According to r2SCAN+rVV10, the reaction PH3(g) → PH2* + H* (dissociative adsorption; PH2 goes to the Ga atom and H to the As atom) at two top atoms that surface each other across a trough (bare Ga and bare As) on GaAs(110) clean surface (1.35 nm² slab cell) has a d(P–Ga) at the TS (bond formed) of 2.38 Å, a d(H–As) at the TS (bond formed) of 1.66 Å, a TS bond length of the P–H bond that is cleaved of 1.98 Å and a lower bound on the imaginary frequency of the transition state of 389 cm-1.